Calculated properties

According to r2SCAN ΔSCF on r2SCAN+rVV10 geometries, an O atom (bonded to C) of intact adsorbed CO on clean amorphous InGaZnO₄ (coverage = 0.86/nm2) (remark: not checked against measurements; one small patch, and a learned potential made the glass; a bond of the surface opens) has an O 1s BE shift (reference: O attached to C in CO vapor) of -6.05 eV, an O 1s CLS in the initial-state approximation, relative to O bonded to C in isolated CO molecules of -2.75 eV and a screening contribution to the O 1s binding energy shift with respect to O bound to C in gaseous CO of -3.30 eV.